We ran GGA-PBEsol on Ta₃NbS₁₀ (tantalum niobium sulfide) (P1, #1) and found that its formation enthalpy is -0.78 eV per atom.
When Zr₃Co intermetallic (Cmcm, #63) is calculated with GGA-PBEsol, the formation enthalpy is -0.23 eV per atom.